{"formula": "RbGaCuN2", "sg": "P-4m2", "xc": "DFT-PBE", "density of states within about 0.2 eV of the Fermi level [states/eV per atom]": 0.786}
{"formula": "HgZn3S4", "sg": "Cm", "xc": "Stillinger-Weber (force field)", "volume [Å³ per atom]": 21.2}
{"formula": "Ni4GeSi3", "sg": "R3", "case": "-1% biaxial strain in the (11-20) plane", "xc": "DFT-PBEsol", "lattice constant a [Å]": 6.330, "lattice constant c [Å]": 7.818, "density [g/cm³]": 7.118, "mean distance to the nearest neighbour [Å]": 2.353, "shortest distance from Si to its first shell of neighbours [Å]": 2.324, "longest distance from Si to its first shell of neighbours [Å]": 2.827}
{"formula": "Ge3SiO8", "sg": "Cmmm", "xc": "DFT-PBE", "volume [Å³ per atom]": 9.3}
{"formula": "ordered Sn0.25Si0.75C", "sg": "P3m1", "case": "(0001) plane strained biaxially by +3%", "xc": "GW (G₀W₀@PBE)", "calculated band gap [eV]": 1.94}
{"formula": "Hg2PBr", "sg": "R3m", "case": "(0001) plane strained biaxially by +1.5%", "xc": "PBE+D4", "density of states within about 0.2 eV of the Fermi level [states/eV per atom]": 0.120}
{"formula": "rhombohedral perovskite potassium metaniobate", "xc": "DFT-PBEsol", "energy relative to the P4mm structure [meV/atom]": -2.36}
{"formula": "SnGeSi4N8", "sg": "Pm", "xc": "SevenNet-0 (machine-learned potential)", "volume [Å³ per atom]": 11.9}
{"formula": "La3Ti2AlO9", "sg": "P4/mmm", "case": "+1% biaxial strain in the (100) plane", "xc": "DFT-r2SCAN", "volume [Å³ per atom]": 11.9}
{"formula": "Ag2ZnSnS4", "sg": "I-42m", "case": "+3.6% shear strain between [110] and [001]", "xc": "DFT-r2SCAN", "calculated band gap [eV]": 0.53}
{"formula": "Zr2SiN4", "sg": "I-42d", "xc": "PET-MAD-S 1.6 (machine-learned potential)", "lowest optical phonon at the zone centre (negative if imaginary) [cm⁻¹]": 134.4}
{"formula": "Sc4SiO8", "sg": "C2/m", "case": "at p = 1.5 GPa", "xc": "DFT-PBEsol", "hole mass (harmonic mean over directions) [m_e]": 1.863}